## amorphous SiO2 with 4.1 OH per 100 Å² of surface, reaction C2H5O* → C2H4 + OH* at a full inhibitor layer of ethanol (bound by EtOH + OH* → C2H5O* + H2O; 3.4 per nm²), in-plane cell area 1.45 nm²
transition-state theory on optB88-vdW//r2SCAN+rVV10 results
remark: r2SCAN+rVV10 missed its lab check on layers' densities and losses; one patch of a glass that a learned potential made; the slab has a lower form; with estimated vibrations
log10 of the net rate per site in s⁻¹, ignoring competing reactions (150 °C): -14.2
log10 of the net rate per site in s⁻¹, ignoring competing reactions (250 °C): -9.0
log10 of the net rate per site in s⁻¹, ignoring competing reactions (350 °C): -5.6
log10 of the net rate per site in s⁻¹, ignoring competing reactions (450 °C): -3.0